Simulation summary

| compound | symmetry | case | theory | remark | result |
|---|---|---|---|---|---|
| Cs2KNaOI2 | Immm | -2.4% biaxial strain in the (001) plane | r²SCAN | - | E_strained − E_unstrained 6.398 meV/atom; average in-plane stress (tensile positive) -1.195 GPa |
| ordered Ba0.8Ca0.2Se | R-3m, #166 | - | r²SCAN | - | ΔHf -2.35 eV atom⁻¹ |
| K2HgSe | Fm-3m | - | mBEEF | - | calculated electronic band gap 2.29 eV |
| Y6CoO12 | R-3, #148 | - | r²SCAN | - | lowest Γ-point phonon frequency excluding acoustic modes (imaginary reported as negative) 50.50 1/cm |
| ordered Cd0.25Hg0.75O | Pm, #6 | +2% isotropic strain within the (010) plane | rVV10 | without LO-TO splitting | top zone-centre optical mode 510 1/cm |
| VRh | Pmma | on the lattice of CrRh | WC | - | density of states N(E) averaged over approximately EF ± 0.2 eV 1.254 states/eV per atom; average vF 3.067 10⁵ m/s |
| HgZn3S4 | R3m | - | GGA-PBEsol | - | ΔHf -0.65 eV atom⁻¹ |
| YO2 | Amm2 | - | MS0 | - | calculated electronic band gap 2.71 eV |